Calculated properties

Calculations on Ru at the Σ5 CSL twist boundary on the (001) plane of fcc Ir (substituted for Ir, areal solute concentration 2.71 atoms/nm²) with LAK + Landauer transport (remark: the same calculation in r2SCAN missed its lab check on pure metals' clean boundaries; may not be converged) yield a ΔRA relative to the clean boundary of 0.027 fΩ m², a specific resistance (resistance × area) of 0.650 fΩ m², a mean electron reflection probability of 56.4 % and an area-normalized Landauer conductance of 0.8681 ×10¹⁵ S/m². With HSE06, we obtain for a zirconium atom occupying an aluminum lattice site next to a nitrogen atom occupying an oxygen lattice site in alpha-aluminium oxide (charge -1, spin 1/2, about C1 symmetry, nucleus: O with 3 Al at 1.79 to 1.99 Å and 1 Zr at 2.09 Å, 2.09 Å from the atom with the most spin) a Fermi contact hyperfine coupling a$_{iso}$ of ¹⁷O of 0.73 MHz, an A$_{dip}$(¹⁷O) (A∥ = A$_{iso}$ + 2A_dip) of -5.26 MHz, a quadrupolar coupling constant χ of oxygen-17 of -2.50 MHz, an asymmetry of the EFG tensor of 0.85, an integrated spin magnetization in the atom's Voronoi volume of 0.064 electrons and a PAW-sphere p spin population of the atom of 0.013 electrons. With r2SCAN ΔSCF on r2SCAN+rVV10 geometries, we obtain for an F atom (bonded to 2 Hf of the surface; F-surface Hf 2.11 to 2.12 Å) of reacted hexafluorobutadiene (split into C4F4 (on Hf and O) and 2 × F (on Hf)) on bare (001) surface of monoclinic HfO$_2$ (adsorption density 0.95 nm⁻²) (remark: its lab check passed, but had no case like this; the surface is metastable, as it has a lower form; other products may be lower) a binding energy E$_b$ of the fluorine 1s level with respect to the vacuum level of the surface without adsorbates (calibrated to one measured line) of 690.73 eV. Calculations on an O atom (neighbours Ga at 1.84 Å (which has 4 O), Ga at 1.87 Å (4 O), Ga at 1.88 Å (5 O); 1.93 Å from the defect) at an O vacancy (charge +2; the missing O was bonded to 3 Ga; nearest metals Ga at 2.0 Å, Ga at 2.1 Å, Ga at 2.7 Å, Ga at 2.9 Å and Ga at 3.3 Å) in a-Ga-Zn-O (cation ratio Ga:Zn = 5:1) with r2SCAN ΔSCF (remark: not checked against measurements; a learned potential made the glass; includes a lasting rearrangement of the glass; without the cell's charged background, about 0.2 eV higher per unit of positive charge) yield an O 1s chemical shift in binding energy, referenced to the average of all O sites in the defect-free film of 0.61 eV. Calculations on Ge on Al's site near the interface of amorphous Al2O3 on amorphous InGa3Zn2O8 (0.1 Å into the amorphous InGa3Zn2O8 from interface 1, at a site bonded to 5 O) with TASK (remark: one site in one model; shallow levels aren't counted) yield a stable charge state across the a-InGa$_3$Zn$_2$O$_8$ band gap of 1 e. With r2SCAN+rVV10, we obtain for a 4-atom Nb cluster on the bare, p(2×2)-reconstructed Si(100) surface with buckled dimers (most favorable adsorption geometry found, cluster unreacted with the surface) (remark: this method missed its lab check; an atom lies within the surface; rests on an intact structure that is metastable against reacting with the surface; the flat form isn't level) an energy required to break up into separate 2- and 2-atom clusters on the surface of 1.63 eV. With LAK with a full core hole on r2SCAN geometries, we obtain for an O atom (neighbours Ga at 1.83 Å (which has 4 O), Zn at 2.12 Å (5 O), In at 2.19 Å (5 O), Zn at 2.21 Å (5 O)) in a-InGaZnO (In:Ga:Zn = 3:2:1) (melt-quench model no. 8, without defects, 1 eV smearing, energy calibration from the experimental ZnO peak position) (remark: not checked against measurements; a learned potential made the glass) an O K-edge absorption cross section at the 1st of 2 peaks of 1.23 Mb and a maximum cross-section σ$_{max}$ of O K-edge absorption peak 2 of 2 of 0.43 Mb. Calculations on S diffusion in Rh toward the stepped (211) surface (S_sub → S_ads at 1.4 atoms nm⁻², minimum-energy sites, subsurface site taken within the first 2.15 Å) with r2SCAN+rVV10 + harmonic transition-state theory on rescaled rev-vdW-DF2 geometries and vibrations (remark: not checked against measurements; the slab may have a lower magnetic state; a host atom moved far off its site; rough, as the saddle is mainly a motion of other atoms; the saddle leads to a state with a displaced host atom) yield a log₁₀(k/s⁻¹) at 200 °C of 10.8, a log₁₀(k/s⁻¹) at 300 °C of 11.2 and a log₁₀(k/s⁻¹) at 400 °C of 11.5. Calculations on a surface O atom (bonded to Ga and In, and to Zr of the adsorbate; 0.5 Å below the adsorbate-free surface's top heavy atom) beside the adsorbed product of the step O-H* + O-Zr(C5H5)(NMe2)2* → (O)2Zr(C5H5)(NMe2)* + HNMe2 (earlier: ZrCp(NMe2)3 binds at O-H and loses NMe2 as HNMe2) on amorphous InGaZnO$_4$ with a surface OH density of 6.9 nm⁻² (adsorption density 0.86 nm⁻²) with HSE06 ΔSCF on r2SCAN+rVV10 geometries (remark: its lab check passed, but had no case like this; one small patch, and a learned potential made the glass; the surface is metastable, as it has a lower form; the product may have lower forms) yield a binding energy E$_b$ of the oxygen 1s level with respect to the vacuum level of the surface without adsorbates (calibrated to one measured line) of 535.24 eV and an E$_B$(O 1s) − E$_B$(substrate O 1s) of 0.71 eV. With LAK with a full core hole on r2SCAN geometries, we obtain for an O atom (neighbours In at 2.09 Å (which has 6 O), In at 2.19 Å (6 O), In at 2.20 Å (6 O), In at 2.30 Å (5 O); 2.88 Å from the defect) at an O vacancy (charge +2; the missing O was bonded to 4 In; nearest metals In at 1.8 Å, In at 2.3 Å, In at 2.5 Å, In at 2.8 Å and Ga at 3.5 Å) in amorphous In-Ga oxide (In:Ga = 2:1) (1 eV broadening, energy scale calibrated to ZnO's measured peak) (remark: not checked against measurements; a learned potential made the glass; includes a lasting rearrangement of the glass) an O K-edge absorption cross section at the 1st of 3 peaks of 1.04 Mb, a maximum cross-section σ$_{max}$ of O K-edge absorption peak 2 of 3 of 0.90 Mb and an oxygen K-edge X-ray absorption cross section at peak 3 of 3 of 0.41 Mb. Calculations on the etch step (*CH2)2(*O)SiF + HF(g) + NH3(g) → (*CH2)2SiF2 + *OH + NH3(g) (HF breaking the Si-O back bond, with NH3 as the proton's relay; CH2 in place of two of the site's O neighbours) on OH-terminated SiO$_2$(101) (α-cristobalite, single silanols, 4.9 OH nm⁻²) (1.63 nm² supercell) with HSE06-D3(BJ)//r2SCAN+rVV10 yield a calculated thin-slab energy gap before the reaction step, taking surface states into account of 7.10 eV, an energy of the highest occupied state of the initial slab, referenced to vacuum of -8.38 eV, a slab LUMO energy vs. vacuum before the reaction step of -1.28 eV, a calculated HOMO–LUMO gap of the thin slab after the step (including surface states, any gaseous product removed) of 7.21 eV, a vacuum-aligned highest occupied level of the product slab, free of gaseous products of -8.52 eV and a lowest unoccupied energy level of the slab relative to vacuum after the reaction step and removal of any gaseous product of -1.31 eV. Calculations on gaseous CoHF2 (name: difluorohydridocobalt) with G0W0@ωB97X-D3(BJ)//ωB97X-D3(BJ) (remark: not checked against measurements) yield a binding energy of occupied level 1, counted from the highest, with levels of like energy grouped of 11.5 eV, a binding energy of occupied level 2, counted from the highest, with levels of like energy grouped of 12.2 eV, a binding energy of occupied level 3, counted from the highest, with levels of like energy grouped of 12.7 eV, a binding energy of occupied level 4, counted from the highest, with levels of like energy grouped of 13.0 eV, a binding energy of occupied level 5, counted from the highest, with levels of like energy grouped of 13.3 eV and a binding energy of occupied level 6, counted from the highest, with levels of like energy grouped of 14.1 eV. Calculations on a nitrogen atom occupying an oxygen lattice site next to a gallium atom occupying a hafnium lattice site in hafnium zirconate in Pc (polar orthorhombic phase, alternating Hf/Zr (001) layers, charge state +2, O site coordinated by 2 Hf (2.12–2.24 Å) and 2 Zr (2.15–2.26 Å)) with r²SCAN yield an O Bader charge (mean of 2 atoms, 2.0 Å from defect centre) of -0.91 e, a Q_O (Bader, single atom at r = 2.2 Å from the defect centre) of -1.35 e, a Q_O (Bader, single atom at r = 2.6 Å from the defect centre) of -1.34 e, a Q_O (Bader, single atom at r = 2.7 Å from the defect centre) of -1.31 e, a Q_O (Bader, single atom at r = 2.8 Å from the defect centre) of -1.32 e and a Q_Zr (Bader, single atom at r = 2.9 Å from the defect centre) of 2.65 e. Calculations on a surface In atom (bonded to 5 O, and to Cl of the adsorbate; 1.3 Å below the adsorbate-free surface's top heavy atom) beside reacted HfCl4 (split into Cl3Hf (on In and O) and Cl (on In)) on bixbyite-phase In$_2$O$_3$(111) after hydroxylation, with 3.4 OH/nm² in bridging positions (adsorption density 0.56 nm⁻²) with PBEsol ΔSCF on r2SCAN+rVV10 geometries (remark: its lab check passed, but had no case like this; its calibration, in a metal, may not carry over; other products may be lower) yield a binding energy E$_b$ of the indium 3d5/2 level with respect to the vacuum level of the surface without adsorbates (calibrated to one measured line) of 448.62 eV. With r2SCAN+rVV10, we obtain for (001)-oriented polar orthorhombic Hf$_{0.5}$Zr$_{0.5}$O$_2$ (space group Pca2_1) between short-circuited (110)-oriented tungsten electrodes (film of 8 cation layers, cation-ordered alloy, lattice-matched bcc W, sharp interfaces and one domain, cubic fluorite as the P = 0 reference, first metal plane of the top electrode made of Nb, P down, away from the top interface) (remark: not checked against measurements) a ΔSBH_n (top interface, relative to unmodified) of -0.40 eV. With LAK ΔSCF on r2SCAN geometries, we obtain for a Ga atom (with a share of the trapped electrons; neighbours O at 1.88, 1.88 and 1.93 Å; nearest metal Ga at 2.56 Å; 1.51 Å from the defect) at an O vacancy (charge 0; the missing O was bonded to 2 In and 2 Ga; nearest metals Ga at 1.5 Å, Ga at 1.7 Å, In at 2.5 Å, In at 2.7 Å and In at 3.6 Å) in a-In-Ga-O (cation ratio In:Ga = 3:1) (remark: not checked against measurements; a learned potential made the glass) a Ga 2p chemical shift in binding energy, referenced to the average of all Ga sites in the defect-free film of -0.17 eV.